Calculated properties

[LAK on r2SCAN geometries] a-Ga-Zn-O (cation ratio Ga:Zn = 5:1), O atom (neighbours Ga at 1.80 Å (which has 3 O), Ga at 1.82 Å (4 O); 3.53 Å from the defect) at an O vacancy holding one H (charge 0; as H on metal; the missing O was bonded to 3 Ga; nearest metals Ga at 1.8 Å, Ga at 1.9 Å, Ga at 2.5 Å, Ga at 3.0 Å and Zn at 3.0 Å) (remark: not checked against measurements; a learned potential made the glass; this form is never the stable one in HSE06): isotropic ¹⁷O hyperfine coupling = -46.7 MHz, principal ¹⁷O hyperfine value (smallest in size) = -19.9 MHz, principal ¹⁷O hyperfine value (middle in size) = -20.8 MHz, principal ¹⁷O hyperfine value (largest in size) = -99.6 MHz
[LAK on r2SCAN geometries] amorphous phase of In-Ga-Zn-O with 1:1:4 cation stoichiometry, O atom (neighbours Zn at 1.89 Å (which has 3 O), Zn at 1.99 Å (4 O), In at 2.22 Å (4 O), In at 2.35 Å (6 O); 2.11 Å from the defect) at an O vacancy with one H 3.6 Å away (charge 0; as H on metal; the missing O was bonded to 2 In and 2 Zn; the metals nearest to the vacant site are In at 1.9 Å, In at 2.2 Å, Zn at 2.3 Å, Zn at 2.5 Å and In at 3.5 Å) (remark: not checked against measurements; a learned potential made the glass; it may ionize in a larger cell; this form is never the stable one in HSE06): isotropic ¹⁷O hyperfine coupling = -44.4 MHz, principal ¹⁷O hyperfine value (smallest in size) = -32.3 MHz, principal ¹⁷O hyperfine value (middle in size) = -32.7 MHz, principal ¹⁷O hyperfine value (largest in size) = -68.1 MHz
[HSE06 on r2SCAN geometries] amorphous In-Ga oxide (In:Ga = 1:5), O atom (neighbours Ga at 1.79 Å (which has 3 O), Ga at 2.07 Å (5 O), In at 2.13 Å (4 O); 2.61 Å from the defect) at an O vacancy with one H 3.9 Å away (charge 0; as H on metal; the missing O was bonded to 1 In and 2 Ga; the metals nearest to the vacant site are Ga at 1.8 Å, In at 1.8 Å, Ga at 2.3 Å, In at 3.3 Å and Ga at 3.5 Å) (remark: not checked against measurements; a learned potential made the glass; this form is never the stable one in HSE06): isotropic ¹⁷O hyperfine coupling = -16.5 MHz, principal ¹⁷O hyperfine value (smallest in size) = -4.1 MHz, principal ¹⁷O hyperfine value (middle in size) = -4.6 MHz, principal ¹⁷O hyperfine value (largest in size) = -40.9 MHz
[LAK on r2SCAN geometries] a-InGaZnO₄ (cooling rate 3 K/ps), O atom (neighbours Ga at 1.85 Å (which has 4 O), Ga at 1.88 Å (3 O), In at 2.37 Å (6 O), In at 2.62 Å (6 O); 3.55 Å from the defect) at an O vacancy holding one H (charge 0; as H on metal; the missing O was bonded to 3 Ga; nearest metals Ga at 1.7 Å, Ga at 1.9 Å, Ga at 2.2 Å, Ga at 3.0 Å and Zn at 3.4 Å) (remark: not checked against measurements; a learned potential made the glass; this form is never the stable one in HSE06): isotropic ¹⁷O hyperfine coupling = -50.6 MHz, principal ¹⁷O hyperfine value (smallest in size) = -39.0 MHz, principal ¹⁷O hyperfine value (middle in size) = -39.1 MHz, principal ¹⁷O hyperfine value (largest in size) = -73.6 MHz
[LAK on r2SCAN geometries] amorphous phase of In-Ga-Zn-O with 5:1:6 cation stoichiometry, O atom (neighbours Zn at 2.00 Å (which has 4 O), In at 2.11 Å (5 O), In at 2.17 Å (5 O), In at 2.26 Å (4 O); 2.55 Å from the defect) at an O vacancy with one H 2.4 Å away (charge 0; as H on metal; the missing O was bonded to 2 In and 2 Zn; the metals nearest to the vacant site are In at 1.8 Å, In at 2.0 Å, In at 2.5 Å, Zn at 2.5 Å and Zn at 2.8 Å) (remark: not checked against measurements; a learned potential made the glass; it may ionize in a larger cell; this form is never the stable one in HSE06): isotropic ¹⁷O hyperfine coupling = -42.3 MHz, principal ¹⁷O hyperfine value (smallest in size) = -34.0 MHz, principal ¹⁷O hyperfine value (middle in size) = -34.1 MHz, principal ¹⁷O hyperfine value (largest in size) = -58.8 MHz
[r²SCAN] amorphous phase of In-Ga-Zn-O with 2:3:1 cation stoichiometry, O atom (neighbours Ga at 1.82 Å (which has 3 O), Zn at 2.00 Å (4 O), In at 2.11 Å (5 O); 2.86 Å from the defect) at an O vacancy holding one H (charge 0; as H on metal; the missing O was bonded to 1 In, 2 Ga and 1 Zn; nearest metals Ga at 1.9 Å, Zn at 2.1 Å, Ga at 2.5 Å, In at 2.7 Å and Ga at 3.3 Å) (remark: not checked against measurements; a learned potential made the glass; it may ionize in a larger cell; this form is never the stable one in HSE06): isotropic ¹⁷O hyperfine coupling = -55.3 MHz, principal ¹⁷O hyperfine value (smallest in size) = -47.9 MHz, principal ¹⁷O hyperfine value (middle in size) = -48.3 MHz, principal ¹⁷O hyperfine value (largest in size) = -69.8 MHz
[HSE06 on r2SCAN geometries] amorphous phase of In-Ga-Zn-O with 4:1:1 cation stoichiometry, O atom (neighbours In at 2.11 Å (which has 5 O), In at 2.15 Å (5 O), In at 2.19 Å (6 O); 2.65 Å from the defect) at an O vacancy with one H 2.0 Å away (charge 0; as H on metal; the missing O was bonded to 3 In and 1 Zn; the metals nearest to the vacant site are In at 1.9 Å, Ga at 1.9 Å, In at 2.5 Å, In at 3.0 Å and Zn at 3.0 Å) (remark: not checked against measurements; a learned potential made the glass; the structure isn't a minimum in HSE06; it may ionize in a larger cell; this form is never the stable one in HSE06): isotropic ¹⁷O hyperfine coupling = -34.9 MHz, principal ¹⁷O hyperfine value (smallest in size) = -21.1 MHz, principal ¹⁷O hyperfine value (middle in size) = -21.4 MHz, principal ¹⁷O hyperfine value (largest in size) = -62.3 MHz
[r²SCAN] amorphous In-Zn oxide (In:Zn = 1:5), O atom (neighbours Zn at 1.87 Å (which has 3 O), Zn at 1.95 Å (3 O), Zn at 1.98 Å (4 O); 3.16 Å from the defect) at an O vacancy with one H 2.0 Å away (charge 0; as H on metal; the missing O was bonded to 4 Zn; the metals nearest to the vacant site are Zn at 1.9 Å, Zn at 1.9 Å, Zn at 2.3 Å, Zn at 2.4 Å and Zn at 3.4 Å) (remark: not checked against measurements; a learned potential made the glass; it may ionize in a larger cell; this form is never the stable one in HSE06): isotropic ¹⁷O hyperfine coupling = -70.9 MHz, principal ¹⁷O hyperfine value (smallest in size) = -59.2 MHz, principal ¹⁷O hyperfine value (middle in size) = -59.8 MHz, principal ¹⁷O hyperfine value (largest in size) = -93.5 MHz
[HSE06 on r2SCAN geometries] Ga₂O₃ (amorphous), O atom (neighbours Ga at 1.84 Å (which has 4 O), Ga at 1.85 Å (4 O), Ga at 2.09 Å (4 O); 2.84 Å from the defect) at an O vacancy with one H 2.5 Å away (charge 0; as H on metal; the missing O was bonded to 3 Ga; the metals nearest to the vacant site are Ga at 1.8 Å, Ga at 1.8 Å, Ga at 2.5 Å, Ga at 3.1 Å and Ga at 3.4 Å) (remark: not checked against measurements; a learned potential made the glass; this form is never the stable one in HSE06): isotropic ¹⁷O hyperfine coupling = -94.0 MHz, principal ¹⁷O hyperfine value (smallest in size) = -83.0 MHz, principal ¹⁷O hyperfine value (middle in size) = -84.0 MHz, principal ¹⁷O hyperfine value (largest in size) = -115 MHz
[r²SCAN] a-In-Zn-O (cation ratio In:Zn = 2:1), O atom (neighbours In at 2.09 Å (which has 4 O), In at 2.15 Å (5 O), In at 2.20 Å (4 O); 2.6 Å from the defect) at an O vacancy with one H 2.6 Å away (charge 0; as H on metal; the missing O was bonded to 3 In and 1 Zn; the metals nearest to the vacant site are In at 1.8 Å, Zn at 1.9 Å, In at 2.2 Å, In at 2.7 Å and In at 3.4 Å) (remark: not checked against measurements; a learned potential made the glass; the structure isn't a minimum in HSE06; it may ionize in a larger cell; this form is never the stable one in HSE06): isotropic ¹⁷O hyperfine coupling = -33.2 MHz, principal ¹⁷O hyperfine value (smallest in size) = -23.4 MHz, principal ¹⁷O hyperfine value (middle in size) = -23.7 MHz, principal ¹⁷O hyperfine value (largest in size) = -52.4 MHz
[LAK on r2SCAN geometries] a-Ga-Zn-O (cation ratio Ga:Zn = 1:5), O atom (neighbours Ga at 1.91 Å (which has 3 O), Zn at 2.01 Å (4 O), Zn at 2.09 Å (4 O), Zn at 2.11 Å (4 O); 3.04 Å from the defect) at an O vacancy holding one H (charge 0; as H on metal; the missing O was bonded to 1 Ga and 2 Zn; nearest metals Ga at 1.6 Å, Zn at 1.9 Å, Zn at 1.9 Å, Zn at 2.9 Å and Ga at 3.2 Å) (remark: not checked against measurements; a learned potential made the glass; it may ionize in a larger cell; this form is never the stable one in HSE06): isotropic ¹⁷O hyperfine coupling = -54.7 MHz, principal ¹⁷O hyperfine value (smallest in size) = -43.6 MHz, principal ¹⁷O hyperfine value (middle in size) = -44.0 MHz, principal ¹⁷O hyperfine value (largest in size) = -76.5 MHz
[LAK on r2SCAN geometries] amorphous phase of In-Ga-Zn-O with 1:3:6 cation stoichiometry, O atom (neighbours Ga at 1.85 Å (which has 4 O), Zn at 1.89 Å (2 O), Zn at 1.90 Å (4 O); 3.25 Å from the defect) at an O vacancy with one H 4.0 Å away (charge 0; as H on metal; the missing O was bonded to 1 Ga and 3 Zn; the metals nearest to the vacant site are Zn at 1.6 Å, Zn at 1.7 Å, Zn at 1.8 Å, Zn at 3.5 Å and Zn at 3.5 Å) (remark: not checked against measurements; a learned potential made the glass; this form is never the stable one in HSE06): isotropic ¹⁷O hyperfine coupling = -52.7 MHz, principal ¹⁷O hyperfine value (smallest in size) = -43.4 MHz, principal ¹⁷O hyperfine value (middle in size) = -43.7 MHz, principal ¹⁷O hyperfine value (largest in size) = -70.9 MHz
[HSE06 on r2SCAN geometries] amorphous phase of In-Ga-Zn-O with 4:2:3 cation stoichiometry, O atom (neighbours Ga at 1.88 Å (which has 4 O), Ga at 1.91 Å (4 O), In at 2.19 Å (4 O); 2.44 Å from the defect) at an O vacancy holding one H (charge 0; as H on metal; the missing O was bonded to 3 In; nearest metals In at 2.1 Å, In at 2.2 Å, In at 2.3 Å, Ga at 3.0 Å and Zn at 3.4 Å) (remark: not checked against measurements; a learned potential made the glass; it may ionize in a larger cell; this form is never the stable one in HSE06): isotropic ¹⁷O hyperfine coupling = -111 MHz, principal ¹⁷O hyperfine value (smallest in size) = -101 MHz, principal ¹⁷O hyperfine value (middle in size) = -101 MHz, principal ¹⁷O hyperfine value (largest in size) = -131 MHz
[HSE06 on r2SCAN geometries] amorphous In-Ga-Zn oxide (In:Ga:Zn = 3:2:1), O atom (neighbours Ga at 1.88 Å (which has 4 O), Zn at 2.01 Å (4 O), In at 2.38 Å (6 O), In at 2.51 Å (6 O); 3.45 Å from the defect) at an O vacancy holding one H (charge 0; as H on metal; the missing O was bonded to 4 In; nearest metals In at 2.1 Å, In at 2.1 Å, In at 2.1 Å, In at 2.6 Å and In at 2.9 Å) (remark: not checked against measurements; a learned potential made the glass; it may ionize in a larger cell; this form is never the stable one in HSE06): isotropic ¹⁷O hyperfine coupling = -88.0 MHz, principal ¹⁷O hyperfine value (smallest in size) = -70.0 MHz, principal ¹⁷O hyperfine value (middle in size) = -71.0 MHz, principal ¹⁷O hyperfine value (largest in size) = -123 MHz
[HSE06 on r2SCAN geometries] a-Ga-Zn-O (cation ratio Ga:Zn = 2:1), O atom (neighbours Ga at 1.87 Å (which has 4 O), Zn at 2.02 Å (3 O), Zn at 2.10 Å (4 O), Ga at 2.31 Å (4 O); 2.75 Å from the defect) at an O vacancy holding one H (charge 0; as H on metal; the missing O was bonded to 2 Ga and 1 Zn; nearest metals Zn at 1.7 Å, Ga at 1.8 Å, Ga at 2.2 Å, Zn at 3.8 Å and Zn at 3.8 Å) (remark: not checked against measurements; a learned potential made the glass; the structure isn't a minimum in HSE06; it may ionize in a larger cell; this form is never the stable one in HSE06): isotropic ¹⁷O hyperfine coupling = -118 MHz, principal ¹⁷O hyperfine value (smallest in size) = -109 MHz, principal ¹⁷O hyperfine value (middle in size) = -109 MHz, principal ¹⁷O hyperfine value (largest in size) = -136 MHz